TeMoO₆ (P4/n) (at the lattice parameters of WMoO₆) was studied in DFT-PBE, where its max. Γ phonon freq. (computed cell) equals 916.3 cm^-1.